Simulation summary

Within M05-2X, β-Ge₃N₄ (space group P6₃/m, No. 176) ((10-10)-plane biaxial strain: -1%) is found to have a calculated lowest direct band-gap energy E_dir of 7.223 eV.

Within HSE, MgRuO4 (space group Pnc2) (remark: doubtful: it relaxed to a cell whose proportions differ from the given one's by over 8%) is found to have a calculated bandgap of 0.88 eV.